Computed values

| formula | system | method | remark | result |
|---|---|---|---|---|
| nucleophilic cleavage by F⁻ of the Si–N bond in the Si(NH$_2$)$_2$(OH)-NH$_2$ cluster model of Si3N4 in aqueous media | 3 added explicit waters, c(etchant) = 1 mol/L, along the associative path | ωB97M-V/C-PCM//B3LYP-D4 | this method missed its lab check | Gibbs energy of the reactant complex relative to the separated reactants (25 °C) 20.8 kJ/mol; Gibbs energy of the first transition state relative to the separated reactants (Si-F forms, 25 °C) 64.8 kJ/mol; Gibbs energy of the first intermediate relative to the separated reactants (adduct, 25 °C) 42.5 kJ/mol; Gibbs energy of the second transition state relative to the separated reactants (H transfer, 25 °C) 45.7 kJ/mol; Gibbs energy of the second intermediate relative to the separated reactants (adduct, 25 °C) 37.0 kJ/mol; Gibbs energy of the third transition state relative to the separated reactants (Si-N breaks and H transfer, 25 °C) 35.5 kJ/mol |
| ion-pair production in the gas phase (e + MoBr$_2$ → MoBr⁺ + Br⁻ + e) | - | PBE0-D3(BJ)//ωB97X-D3(BJ) | not checked against measurements | thermochemical threshold energy at 0 K 8.11 eV |
| reaction Ir(MeCp)(cod)* + H* → Ir(cod)* + MeCpH* on Ir(211) | MeCpH: 1-methylcyclopentadiene, cod: 1,5-cyclooctadiene | harmonic transition-state theory on optB88-vdW//rev-vdW-DF2 | the same calculation in rev-vdW-DF2 missed its lab check on barriers; a much lower path may exist | log10 of the forward rate constant in s⁻¹ (200 °C, per site at unit coverages) -1.4; log10 of the forward rate constant in s⁻¹ (300 °C, per site at unit coverages) 1.3; log10 of the forward rate constant in s⁻¹ (400 °C, per site at unit coverages) 3.1; log10 of the backward rate constant in s⁻¹ (300 °C, per site at unit coverages) -10.4 |
| rutile cell of 8 TiO$_2$ formula units with 2 Ti replaced with Al and 1 O atom removed | lowest-energy configuration found, (110) film coherently strained to IrO$_2$, space group Cm, ideal rutile axes with a ≤ b, single domain at 0 K and constant strain | DFT (PBEsol) | the same calculation in r2SCAN+rVV10 missed its lab check; the cell is polar, so this may be a frozen ferroelectric's response; undoped rutile TiO2 comes out much too soft | mean static permittivity 36.3; static permittivity normal to the film 29.9; static permittivity along a 35.8; static permittivity along b 35.8; static permittivity along c 37.3 |